When a surface Co atom (bonded to 9 Co, and to Ga of the adsorbate; level with the adsorbate-free surface's top heavy atom; one of 3 alike) beside reacted GaMe3 (split into CH3Ga (on Co) and 2 × CH3 (on Co)) on bare Co(0001) slab (coverage 1.19 per nm²) is calculated with r2SCAN+rVV10 (remark: other products may be lower), the shortest bond length Co-Co is 2.40 Å, the longest bond length Co-Co is 2.51 Å and the bond length Co-Ga (to the adsorbate) is 2.41 Å.